Compound & System & Method & Remark & 0 K thermochemical threshold energy [eV] \\
\hline
gas-phase dissociative electron attachment e⁻ + Se(iPr) → Se⁻ + iPr & - & B2GP-PLYP-D3(BJ)//ωB97X-D3(BJ) & not checked against measurements & 0.57 \\
the gas-phase ion-pair formation e⁻ + RhF2Cl → RhFCl⁺ + F⁻ + e⁻ & - & r²SCAN-D4//ωB97X-D3(BJ) & not checked against measurements; a ground state's spin is unsure & 10.35 \\
gas-phase ion-pair formation e⁻ + GeH2(OMe)2 → GeH(OMe)2⁺ + H⁻ + e⁻ & - & ωB97M-V//ωB97X-D3(BJ) & not checked against measurements & 9.75 \\
gas-phase dissociative ionization e⁻ + C5Me5H → C9H13⁺ (SMILES CC1=C(C)C(C)=C(C)[CH]1) + CH3 + 2 e⁻ & parent molecule: pentamethylcyclopentadiene & ωB97M-V//ωB97X-D3(BJ) & a ground state's spin is unsure & 10.01 \\
gas-phase dissociative ionization e⁻ + GaMe(vinyl) → GaMe + C2H3⁺ + 2 e⁻ & - & PBE0-D3(BJ)//ωB97X-D3(BJ) & not checked against measurements & 10.48 \\
gas-phase dissociative electron attachment e⁻ + SnMeI → SnI⁻ + CH3 & - & r²SCAN-D4//ωB97X-D3(BJ) & not checked against measurements & 0.51 \\
electron-impact cracking of BBrI gas to BBr⁺ + I + 2e⁻ & - & B2GP-PLYP-D3(BJ)//ωB97X-D3(BJ) & not checked against measurements & 11.55 \\
gas-phase dissociative electron attachment e⁻ + Ir(acac)(CO)2 → Ir(CO)2⁻ + acac & acac: acetylacetonato & r²SCAN-D4//ωB97X-D3(BJ) & not checked against measurements & 2.44 \\
gas-phase electron-impact dissociative ionization ZrCl(NH2) + e⁻ → Cl⁺ + Zr(NH2) + 2e⁻ & - & B2GP-PLYP-D3(BJ)//ωB97X-D3(BJ) & not checked against measurements; a ground state's spin is unsure; spin-contaminated & 18.12 \\
gas-phase dissociative electron attachment e⁻ + RuEt(CO)2 → Ru(CO)2 + C2H5⁻ & - & B2GP-PLYP-D3(BJ)//ωB97X-D3(BJ) & not checked against measurements & 2.72 \\
gas-phase electron-impact dissociative ionization TaO2I + e⁻ → I⁺ + TaO2 + 2e⁻ & - & B2GP-PLYP-D3(BJ)//ωB97X-D3(BJ) & not checked against measurements; includes a large, rough spin-orbit shift & 13.56 \\
gas-phase ion-pair formation e⁻ + P(OMe) → P⁻ + OCH3⁺ (rearranged) + e⁻ & - & r²SCAN-D4//ωB97X-D3(BJ) & not checked against measurements & 9.86 \\
gas-phase dissociative electron attachment e⁻ + SiMe2(NEt2) → SiMe2⁻ + NEt2 & - & r²SCAN-D4//ωB97X-D3(BJ) & not checked against measurements & 2.27 \\
the gas-phase dissociative electron attachment e⁻ + ZnEt(NHtBu) → ZnEt⁻ + NHtBu & - & PBE0-D3(BJ)//ωB97X-D3(BJ) & not checked against measurements & 2.45 \\
electron-impact cracking of MoOCl4 gas to MoOCl3⁺ + Cl + 2e⁻ & - & ωB97M-V//ωB97X-D3(BJ) & not checked against measurements & 10.67 \\
dissociative electron attachment to gas-phase CBr2I yielding CBr2⁻ + I & - & ωB97M-V//ωB97X-D3(BJ) & not checked against measurements & -0.24 \\
the gas-phase dissociative electron attachment e⁻ + ZrMeF → ZrF⁻ + CH3 & - & ωB97M-V//ωB97X-D3(BJ) & not checked against measurements; a ground state's spin is unsure & 2.11 \\
electron-impact cracking of InCl2(NH2) gas to InCl(NH2)⁺ + Cl + 2e⁻ & - & B2GP-PLYP-D3(BJ)//ωB97X-D3(BJ) & not checked against measurements & 11.22 \\
gas-phase dissociative electron attachment e⁻ + GeH2(OMe) → GeH2⁻ + OCH3 & - & r²SCAN-D4//ωB97X-D3(BJ) & not checked against measurements & 1.37 \\
dipolar dissociation (DD) channel e⁻ + MnO2F → F⁻ + [MnO2]⁺ + e⁻ (gas phase) & - & ωB97M-V//ωB97X-D3(BJ) & not checked against measurements; the double hybrid and the other functionals disagree; a ground state's spin is unsure & 11.21 \\
the gas-phase dissociative ionization e⁻ + SiH2(NEtMe) → SiH2 + NEtMe⁺ (rearranged) + 2 e⁻ & - & B2GP-PLYP-D3(BJ)//ωB97X-D3(BJ) & not checked against measurements & 8.19 \\
dissociative attachment process e + BHF → F⁻ + BH in the gas phase & - & B2GP-PLYP-D3(BJ)//ωB97X-D3(BJ) & not checked against measurements & 3.08 \\
gas-phase dissociative ionization e⁻ + NEt → CH3CHN + H⁺ + 2 e⁻ & parent molecule: ethylnitrene & B2GP-PLYP-D3(BJ)//ωB97X-D3(BJ) & not checked against measurements & 14.83 \\
gas-phase dissociative electron attachment e⁻ + Sn(iPr) → Sn⁻ + iPr & - & r²SCAN-D4//ωB97X-D3(BJ) & not checked against measurements & 0.31 \\
gas-phase dissociative ionization e⁻ + Ti(CF3)(OMe)3 → Ti(CF3)(OMe)2 + OCH3⁺ (rearranged) + 2 e⁻ & - & PBE0-D3(BJ)//ωB97X-D3(BJ) & not checked against measurements & 11.38 \\
dissociative electron attachment to gas-phase GeI3 yielding GeI2⁻ + I & - & PBE0-D3(BJ)//ωB97X-D3(BJ) & not checked against measurements & -0.69 \\
the gas-phase dissociative ionization e⁻ + AlH(OtBu) → AlH + OtBu⁺ (rearranged) + 2 e⁻ & - & r²SCAN-D4//ωB97X-D3(BJ) & not checked against measurements & 9.59 \\
the gas-phase ion-pair formation e⁻ + HfCpMe3 → HfCpMe2⁺ + CH3⁻ + e⁻ & - & PBE0-D3(BJ)//ωB97X-D3(BJ) & not checked against measurements & 9.25 \\
the gas-phase dissociative ionization e⁻ + ZrHF2 → ZrHF + F⁺ + 2 e⁻ & - & r²SCAN-D4//ωB97X-D3(BJ) & not checked against measurements & 24.41 \\
gas-phase dissociative ionization e⁻ + ZnMe2(thf) → ZnMe2 + THF⁺ + 2 e⁻ & thf: tetrahydrofuran & ωB97M-V//ωB97X-D3(BJ) & not checked against measurements & 9.50 \\
the gas-phase dissociative ionization e⁻ + TeCl(OiPr) → TeCl + OiPr⁺ (rearranged) + 2 e⁻ & - & B2GP-PLYP-D3(BJ)//ωB97X-D3(BJ) & not checked against measurements & 7.95 \\
the gas-phase ion-pair formation e⁻ + ZrCl2I → ZrClI⁺ + Cl⁻ + e⁻ & - & PBE0-D3(BJ)//ωB97X-D3(BJ) & not checked against measurements & 8.75 \\